rVV10 run on TiW2Se6 (P-6m2) (remark: without LO-TO splitting) finished: top zone-centre optical mode = 315 cm⁻¹
DFT-r2SCAN run on NiBaSi (P2_13) finished: mean density of states in a window of roughly ±0.4 eV centred on EF = 0.366 states/eV per atom